Simulation summary

LDA run on Ag2CuSn (space group #6), +3.6% [010] uniaxial strain finished: N(E) within ~0.2 eV of E_F = 0.284 states/eV per atom
PBEsol run on ZrVSiGe (space group #25), 10 GPa finished: V/N = 15.0 A^3/atom
LDA run on rutile TiO2 (space group P42/mnm) finished: minimum optical phonon frequency ω_min at the Γ point (imaginary modes negative) = 110.5 cm⁻¹, ⟨ε_∞⟩ = 8.026, zero-frequency electronic refractive index (directional average) = 2.833; vs lab value: electronic permittivity 7.33 (rutile, low temperature), refractive index 2.903 (rutile, at 589 nm, higher of two principal indices)
HSE06 run on CsO3Br (space group #160) finished: computed lowest direct bandgap = 5.373 eV
PBE+D3 run on Zn2SSe (space group #160) finished: relative energy E_rel (reference: P3m1 structure) = -4.29 meV atom⁻¹
MS2 run on HfTi2Mo3N6 (space group #156), +1.6% (0001) biaxial strain finished: N(E) within ~0.4 eV of E_F = 0.401 states/eV per atom
vdW-DF-C09 run on cubic perovskite BaMoO3, +1% (110) biaxial strain (remark: doubtful: the k-mesh, or the interpolation on it, may be too coarse) finished: N(E) within ~0.2 eV of E_F = 0.383 states/eV per atom
PBEsol run on In3P2Sb (space group P3m1), +2% biaxial strain in the (0001) plane, other dimensions held finished: avg. NN distance r_NN = 2.606 angstrom, distance from phosphorus to the closest atom in its first coordination shell = 2.551 angstrom, longest center-to-vertex distance in the P coordination polyhedron = 2.639 angstrom
PBEsol run on SnPt2S3Se3 (space group #156) finished: computed band gap E_g = 0.18 eV
HSE06@PBE run on PbCd2S3 (space group Cc), -3.6% uniaxial strain along [010], other dimensions held finished: computed band gap E_g = 2.45 eV
HSE06 run on wurtzite InSb (space group P63mc) (remark: doubtful: the result may have an error that comes from the set-up or the analysis) finished: computed band gap E_g = 0.48 eV; vs lab value: InSb (sphalerite, F-43m): band gap 0.18 eV (at Γ)
PBEsol run on HfTi3Se5O3 (space group #25), 6 GPa finished: longest center-to-vertex distance in the Hf coordination polyhedron = 1.993 angstrom, volumetric strain = -6.026 %
LDA run on MnCoNi6 (space group #123) finished: N(E) within ~0.2 eV of E_F = 2.211 states/eV per atom, spin polarisation of the electronic states near the Fermi level = -2.57 %, maximum local spin moment = 2.765 μ_B
PBE run on InAgHf2O6 (space group #121) finished: m_h* (harmonic average over directions) = 2.262 mₑ
r2SCAN run on MgHg4S5 (space group #119) finished: V/N = 25.3 A^3/atom
r2SCAN+rVV10 run on TaMoSe4 (space group P-6m2) (remark: doubtful: it includes the strain energy of another functional's geometry) finished: heat of formation = -0.82 eV/atom
optB88-vdW run on Cd3HgTe4 (space group #6), +3% strain along the [010] axis, no transverse cell relaxation finished: strain energy = 4.976 meV atom⁻¹, uniaxial stress (+ tensile, − compressive) = 1.381 GPa
PBE run on Co2IrPd2Si5 (space group P4mm), at 9 GPa finished: N(E) within ~0.2 eV of E_F = 0.550 states/eV per atom
LDA run on wurtzite magnesia (space group #186) finished: m_h* (harmonic average over directions) = 0.920 mₑ, shear modulus (VRH average) = 46.97 GPa, VRH-averaged elastic modulus E = 124.8 GPa, elastic tensor component C11 = 199.4 GPa, elastic tensor component C12 = 104.9 GPa; vs lab value: MgO (rock salt, Fm-3m): shear modulus 130 GPa (293 K); MgO (rock-salt, Fm-3m): Young's modulus 300 GPa
r2SCAN run on MoW (space group #65) finished: V/N = 15.8 A^3/atom
TPSS run on SnCd2SeTe2 (space group #164) (remark: doubtful: it includes the strain energy of another functional's geometry) finished: heat of formation = -0.36 eV/atom
PBEsol run on Li6Pb5Al (space group #156) finished: N(E) within ~0.4 eV of E_F = 0.324 states/eV per atom
PBE run on ScPb2PSe6 (space group Fm-3m) finished: computed band gap E_g = 0.00 eV
SCAN run on caesium bismuthide (space group #225) finished: V/N = 50.7 A^3/atom